When a 180°-twisted PtS₂ bilayer with AbC AcB stacking (anion positions in capital letters, lowest atomic plane first) is calculated with rev-vdW-DF2 (remark: not checked against measurements; sensitive to the choice of valence shells), the perpendicular distance between facing atomic planes of neighbouring layers is 2.795 Å.
When a 0°-aligned WSe₂/WSe₂ bilayer (bottom layer AbA, top layer BcB) (anion sites in capitals, lowest plane first, at a biaxial strain of +1%) is calculated with optB86b-vdW (remark: not checked against measurements; sensitive to the choice of valence shells), the perpendicular distance between facing atomic planes of neighbouring layers is 3.181 Å.
When a bilayer of α-In2Se3 (fourfold side down) in AbBcA BaAcB stacking (sites lettered from the bottom, anions in capitals) is calculated with r2SCAN+rVV10 (remark: rough, as the gap is nearly or fully closed; a layer's own planes slip at some shifts, so it may keep its form only by symmetry), the perpendicular distance between facing atomic planes of neighbouring layers is 3.108 Å, the in-plane rigid-layer mode frequency is 11.9 1/cm and the out-of-plane rigid-layer mode frequency is 21.3 1/cm.
We ran LDA on the AbbA BccB stacking configuration of a parallel InSe bilayer (anion positions in capital letters, lowest atomic plane first) (remark: not checked against measurements) and found that its perpendicular distance between facing atomic planes of neighbouring layers is 2.875 Å, its change in electrostatic potential from the bottom vacuum to the top vacuum is -14.1 mV, its in-plane rigid-layer mode frequency is 14.2 1/cm, its out-of-plane rigid-layer mode frequency is 24.5 1/cm and its ΔV (electrostatic potential averaged over atomic sites, top layer − bottom layer) is -15.8 mV.
We ran optB86b-vdW on a 0°-aligned WS₂/WS₂ bilayer (bottom layer AbA, top layer BcB) (anion sites in capitals, lowest plane first, at a biaxial strain of +2%) (remark: not checked against measurements; sensitive to the choice of valence shells) and found that its perpendicular distance between facing atomic planes of neighbouring layers is 3.041 Å.
We ran r2SCAN+rVV10 on a 0°-aligned MoSe₂/MoSe₂ bilayer (bottom layer AbA, top layer BcB) (anion sites in capitals, lowest plane first, at a biaxial strain of -4%) (remark: not checked against measurements) and found that its perpendicular distance between facing atomic planes of neighbouring layers is 3.329 Å, its change in electrostatic potential from the bottom vacuum to the top vacuum is -34.6 mV, its in-plane rigid-layer mode frequency is 15.3 1/cm, its out-of-plane rigid-layer mode frequency is 28.0 1/cm, its energy spacing between the highest and second-highest valence bands at K is 37 meV and its ΔV (electrostatic potential averaged over atomic sites, top layer − bottom layer) is -32.2 mV.
We ran rev-vdW-DF2 on a bilayer of α-In2Se3-type In2S3 (fourfold side up) on α-In2Se3-type In2S3 (fourfold side down) in AbBcA BcAaB stacking (anion positions in capital letters, lowest atomic plane first) (remark: not checked against measurements; sensitive to the choice of valence shells) and found that its perpendicular distance between facing atomic planes of neighbouring layers is 2.854 Å.
We ran LDA on a parallel bilayer of GaS in AbbA BccB stacking (sites lettered from the bottom, anions in capitals) (remark: not checked against measurements) and found that its perpendicular distance between facing atomic planes of neighbouring layers is 3.010 Å, its change in electrostatic potential from the bottom vacuum to the top vacuum is -23.3 mV, its in-plane rigid-layer mode frequency is 17.1 1/cm, its out-of-plane rigid-layer mode frequency is 29.9 1/cm and its ΔV (electrostatic potential averaged over atomic sites, top layer − bottom layer) is -24.1 mV.